Computed values

formula & space group & theory & result \\
\hline
Na2AgRhBr6 & R3 & r2SCAN+rVV10 & electron occupation of the 4d subshell per silver atom 9.9; normalized first moment of the occupied Ag 4d projected density of states about the VBM -2.51 eV; electron occupation of the 4d subshell per rhodium atom 7.8; normalized first moment of the occupied Rh 4d projected density of states about the VBM -1.84 eV; electron occupation of the 4p subshell per bromine atom 5.4; normalized first moment of the occupied Br 4p projected density of states about the VBM -2.23 eV \\
Ca2Pd4Ga3Ge & P-4m2 & r²SCAN & electron occupation of the 4d subshell per palladium atom 9.3; Pd 4d-band center vs. E_F (occupied states) -3.59 eV; electron occupation of the 4s subshell per gallium atom 1.3; Ga 4s-band center vs. E_F (occupied states) -6.59 eV; electron occupation of the 4p subshell per gallium atom 2.3; Ga 4p-band center vs. E_F (occupied states) -2.93 eV \\
Ta12WO33 & C2 & r²SCAN & electron occupation of the 5d subshell per tantalum atom 2.3; normalized first moment of the occupied Ta 5d projected density of states about the VBM -4.02 eV; electron occupation of the 5d subshell per tungsten atom 3.1; normalized first moment of the occupied W 5d projected density of states about the VBM -4.70 eV; electron occupation of the 2p subshell per oxygen atom 4.9; normalized first moment of the occupied O 2p projected density of states about the VBM -2.80 eV \\
C9H12ClN & P-1 & r2SCAN+rVV10 & electron occupation of the 2p subshell per carbon atom 2.9; normalized first moment of the occupied C 2p projected density of states about the VBM -4.83 eV; electron occupation of the 1s subshell per hydrogen atom 0.7; normalized first moment of the occupied H 1s projected density of states about the VBM -5.39 eV; electron occupation of the 2p subshell per nitrogen atom 3.0; normalized first moment of the occupied N 2p projected density of states about the VBM -6.39 eV \\